WC-type NbN, Ta-on-Nb substitution (TaNb), 12.5% Ta-doped by optB88-vdW -> density of states within about 0.4 eV of the Fermi level 0.118 states/eV per atom
W2Zr2C3 (R3m, rhombohedral), P-on-C substitution (PC) (site 2 of 3), on 1 of 12 sublattice sites by r2SCAN -> density of states within about 0.4 eV of the Fermi level 0.395 states/eV per atom
Hf2Y2O7 (C2/m, monoclinic) by LDA (remark: doubtful: it includes the strain energy of another functional's geometry) -> formation energy -3.9 eV/atom
ScInAlN3 (Cc) by HSE03 -> computed widest gap near the Fermi level 3.181 eV, computed gap between filled and empty levels 3.181 eV
LiHgTe(100) slab (Pnma, orthorhombic), t_film = 15.7 Å by r2SCAN (remark: doubtful: it includes the strain energy of another functional's geometry) -> surface energy 0.2 J/m2
Sn3GeSi2N8 (Pm, monoclinic) by GLLB-SC -> computed band gap 2.7 eV
LaNbO4 (I41/a), (001) surface, 5.9 Å film by PBE -> electron affinity 2.6 eV
MgCsCl3, thin (11-20)-oriented layer, slab thickness of about 7 Å, indexed in the ordered cell, Cl atoms nearest the surface replaced with H by PBEsol+D3(BJ) -> ionization energy 5.3 eV
RuAl2 (I4/mmm), neutral Ru-on-Al antisite, under -0.5% of biaxial strain in the (001) plane, 27-atom cell, Ru-rich by MACE-MPA-0 (machine-learned potential) -> formation energy 0.4 eV
HfGeZrTiO8 (C2, monoclinic), neutral vacancy on the O sublattice (VO) (next to 1 Ge), 24-atom supercell, referenced to the pure elements by r2SCAN -> formation energy 4.3 eV
In2LuGaO6 (R3, rhombohedral) by PBEsol -> mean electron effective mass 0.25 m_e
c-BAs(110) slab, t_film = 5.1 Å by LAK -> work function 5.7 eV